Calculated properties

1. monoclinic O₂Zr (P2₁/c, No. 14), Y substituting for Zr, 1/8 substitution: DFT (PBEsol) substitution energy 2.39 eV
2. rhombohedral Co₈Cu₂TaTi (R3m, No. 160): DFT (PBE) (remark: doubtful: it includes the strain energy of another functional's geometry) formation energy per atom -0.07 eV atom⁻¹
3. trigonal GdLaO₃ (P3m1, No. 156), neutral Li in an interstitial position, biaxially strained by +1% in the (0001) plane, supercell of 30 atoms, pure-element chemical potentials: DFT (PBE) formation energy E_f 1.10 eV
4. HfS₁₂Sn₄Zr, isolated sheet: HSEsol electron affinity (EA) 5.53 eV
5. cubic Li₃Mg₅ (Im3̄m, No. 229): PET-MAD-S 1.6 (machine-learned potential) K0 30 GPa
6. Ti2AgCu (P4mm), (110) surface, 6.7 Å film: r2SCAN+SOC (remark: doubtful: it includes the strain energy of another functional's geometry) surface energy γ 1.91 J m⁻²
7. hexagonal BrPV (P6₃mc, No. 186), isolated sheet, number of layers: 3: PBE+D3(BJ) average DOS within approximately ±0.2 eV of the Fermi level 0.858 states/eV per atom, spin polarization near EF -25.45 %, highest spin moment of any atom 0.362 Bohr magnetons
8. SnGeO4 (Cmmm), (010) surface, 9.8 Å film: PW91 ionization potential (IP) 7.08 eV
9. monoclinic SSe₃TaW (Pm, No. 6), As substituting for Se (site 5 of 6), 16.7% As doping: r2SCAN+rVV10 average DOS within approximately ±0.4 eV of the Fermi level 0.348 states/eV per atom
10. orthorhombic LaMnSi₂ (Cmcm, No. 63): BLYP calculated band gap Eg 0.00 eV
11. triclinic ordered Sb₂S₁.₅Te₁.₅ (P1, No. 1), neutral S-on-Sb antisite (next to 2 S and 4 Te), 40 atoms per supercell, pure elements as reference: DFT-LDA (remark: doubtful: it includes the strain energy of another functional's geometry) formation energy E_f 1.22 eV
12. cubic Ga₃Ti (Pm3̄m, No. 221), (111) facet, 11.4 Å slab: r2SCAN+SOC average DOS within approximately ±0.2 eV of the Fermi level 0.291 states/eV per atom
13. AgReO4 (I41/a), (001) surface, 8.7 Å film: DFT (PBE) mean nearest-neighbour (NN) spacing 1.875 angstrom, film thickness t from the outermost nuclear positions 7.896 angstrom, minimum atomic pair distance r_min 1.731 angstrom
14. alpha-PbF2 (Pnma), (001) surface, 3.8 Å film: DFT-LDA ionization potential (IP) 6.64 eV
15. tetragonal SZr (P4/nmm, No. 129), (001) facet, 21.4 Å slab: DFT (PBE) average DOS within approximately ±0.2 eV of the Fermi level 0.568 states/eV per atom
16. hexagonal S₂W (P6₃/mmc, No. 194), isolated sheet, 1 layer thick: DFT-LDA energy of cleavage 0.20 J m⁻²
17. trigonal BeS₂Zn (P3m1, No. 156), neutral Be-on-S antisite (next to 3 Be and 1 Zn), 36-atom supercell at -3% (0001) epitaxial strain: DFT (PBE) total spin moment ms of the cell 1.997 Bohr magnetons, highest spin moment of any atom 0.365 Bohr magnetons
18. fluorite-type Al₂Cu (Fm3̄m, No. 225), Zn substituting for Al, 1/16 substitution: PBEsol+SOC average DOS within approximately ±0.4 eV of the Fermi level 0.278 states/eV per atom
19. trigonal CN₂Ti₂V (P3̄m1, No. 164): PET-OMAD-S (machine-learned potential) GH 165.8 GPa, Young's modulus E in the Hill approximation 415.2 GPa, second-order elastic constant C11 494.4 GPa, second-order elastic constant C12 155.6 GPa, second-order elastic constant C13 188.4 GPa, second-order elastic constant C33 454.5 GPa
20. triclinic Cs₄H₄O₁₆SSe₃ (P1, No. 1): PBE0@PBE calculated band gap Eg 6.54 eV
21. rhombohedral Al₂Li₃ (R3̄m, No. 166), (0001) facet, 14.1 Å slab: DFT (PBE) surface energy γ 1.90 J m⁻²
22. orthorhombic AuNiSn₈ (C222, No. 21): SevenNet-0 (machine-learned potential) K0 52 GPa
23. orthorhombic HfSi₈Ti₂Zr (Amm2, No. 38), neutral vacancy on the Si sublattice (site 4 of 6), 36 atoms per supercell, pure elements as reference: PET-MAD-S 1.6 (machine-learned potential) formation energy E_f 1.61 eV
24. Sn3C2Ge (P3m1): LDA (VWN) average DOS within approximately ±0.4 eV of the Fermi level 0.194 states/eV per atom